Simulation summary

At the PBEsol level, MgCdSnSeS2 [Cm] shows a V/N of 21 Å3/atom.
At the PBEsol level, monoclinic Li2 Na2 O4 Sn1 [C2/m, no. 12] shows an average electron effective mass of 0.38 m₀.
At the r²SCAN level, delafossite RhPdO₂ shows a lowest optical phonon frequency at Γ (imaginary shown as negative) of 143.3 cm^-1.
According to r²SCAN, orthorhombic Pd3 Pt1 [Cmmm, no. 65] has a V/N of 15 Å3/atom.
According to r²SCAN, TaAs [I41md] has a G_VRH of 104.1 GPa, an isotropic Young's modulus in the Voigt–Reuss–Hill (VRH) scheme of 263.7 GPa, a single-crystal elastic constant C11 of 323.9 GPa, a single-crystal elastic constant C12 of 151.8 GPa, a single-crystal elastic constant C13 of 121.0 GPa and a single-crystal elastic constant C33 of 273.0 GPa.
At the PET-OMAD-S (machine-learned potential) level, AlAg2 [I4/mmm] shows a V/N of 16 Å3/atom.
At the revTPSS level, CaInGe [P3m1] (on the lattice of BaInGe) shows a density of electronic states g(E) within roughly 0.2 eV on either side of the Fermi level of 0.515 states/eV per atom and a mean Fermi speed of 5.174 10⁵ m/s.
At the r2SCAN+SOC level, tetragonal Mo5 Nb2 Ta4 W1 [I4/mmm, no. 139] shows a density of electronic states g(E) within roughly 0.4 eV on either side of the Fermi level of 0.719 states/eV per atom.